First-principles data

- HfZrCN (space group #160), (11-20) surface plane, d_slab = 8.1 Å: PBE WF 3.12 eV
- Nb2CN (space group #156), V(Nb)× (next to 3 C and 1 N), 36 atoms per supercell: PBEsol electronic DOS in a window of about ±0.4 eV centered on the Fermi energy 0.560 states/eV per atom
- In2AlSbAs2 (space group #156), (11-20) surface plane, d_slab = 6.6 Å: PBE γ_surf 0.43 J/m^2
- MgCdCl4, V(Cl)× (next to 1 Cd and 2 Mg) in a sheet, 24 atoms per supercell: PBEsol M_tot per cell 1 Bohr magnetons, largest local spin magnetic moment μ_spin 0.245 Bohr magnetons